First-principles data

crystal; space group; system; method; E_vac − E_F [eV]
monoclinic TaMoSe4; C2/m; two-dimensional (2D) nanosheet, 2L; PBE+D3(BJ); 5.4